Calculated properties

Within optB88-vdW, N8Ta3W5 [C2/m] (remark: doubtful: it includes the strain energy of another functional's geometry) is found to have an energy of mixing from WN and TaN in the P63mc structure of -18.91 meV/atom.